Calculated properties

Task: estimate the rev-vdW-DF2 result for the band of the symmetric C-H stretch of CH3 bonded to N (one mode per cell) at the reacting site after the step O-H* + (O)2Hf(NEtMe)2* → (O)3Hf(NEtMe)* + HNEtMe (earlier: Hf(NEtMe)4 binds at O-H and loses NEtMe as HNEtMe, then the grafted group loses NEtMe as HNEtMe to another O-H) on amorphous SiO₂ with 4.1 OH/nm² (1.5 nm² supercell) (remark: not checked against measurements; one small patch, and a learned potential made the glass; the product may have lower forms).
Answer: integrated IR absorption intensity per cell, polarised along the surface normal 49 km/mol

Task: estimate the rev-vdW-DF2 result for the band of the symmetric N-H stretch of hydrogen-bonded NH2 bonded to Hf and Si (one mode per cell) at the reacting site after the step N-H* + HfCl4 → N-HfCl3* + HCl on β-Si₃N₄(0001) with NH₂ and NH coverages of 6.0 and 6.0 nm⁻² (1.5 nm² supercell) (remark: not checked against measurements; the product may have lower forms).
Answer: integrated IR absorption intensity per cell, polarised along the surface normal 9.8 km/mol

Task: estimate the rev-vdW-DF2 result for the band of the antisymmetric W-F stretch of F bonded to W (the higher in wavenumber of 2 such; one mode per cell) at the reacting site before the step O-WF5* + H2O → O-WF4(OH)* + HF (earlier: WF6 binds at O-H and loses F as HF) on amorphous InGaZnO₄ with 6.9 OH/nm² (1.2 nm² supercell) (remark: not checked against measurements; one small patch, and a learned potential made the glass; less sure, as it couples to atoms that were held).
Answer: integrated IR absorption intensity per cell, polarised along the surface normal 2.7 km/mol

Task: estimate the rev-vdW-DF2 result for the band of the Ge-H stretch of GeH bonded to three Si (one mode per cell) at the reacting site before the step Cl* + H* → HCl(g) (at two top atoms that face each other across a trough (Ge-Cl and Ge-H)) on Si(110) covered with hydrogen except at the reacting site (1.3 nm² supercell) (remark: not checked against measurements).
Answer: integrated IR absorption intensity per cell, polarised along the surface normal 7.9 km/mol

Task: estimate the r2SCAN+rVV10 result for the band of the antisymmetric Hf-O stretch of O bonded to three Hf and Mo (one mode per cell) at the reacting site after the step MoCl5 → MoCl4* + Cl* on bare monoclinic HfO₂ (-111) slab (1.3 nm² supercell) (remark: not checked against measurements; the product may have lower forms; less sure, as it couples to atoms that were held).
Answer: integrated IR absorption intensity per cell, polarised along the surface normal 0.1 km/mol

Q: What does DFT (PBEsol) give for the band of the antisymmetric Al-O stretch of O bonded to three Al (one mode per cell) at the reacting site after the step O-SiMe3* + Al2Me6 → O-Al2Me5* + SiMe4 (earlier: SiMe3(NMe2) binds at O-H and loses NMe2 as HNMe2) on α-Al₂O₃(0001) (hydroxylated, bridging OH: 15.3 nm⁻²) (1.4 nm² supercell) (remark: not checked against measurements; the product may have lower forms; rough, from few k-points)?
A: The integrated IR absorption intensity per cell, summed over both in-plane polarisations is 320 km/mol.

Q: What does DFT (PBEsol) give for the band of the antisymmetric C-H stretch of CH3 bonded to N (2 modes per cell) at the reacting site before the step NMe2* → NMe* + CH3* (earlier: NMe2 is adsorbed alone) on clean Ru(0001) surface (1.0 nm² supercell) (remark: not checked against measurements)?
A: The integrated IR absorption intensity per cell, polarised along the surface normal is 0.0 km/mol.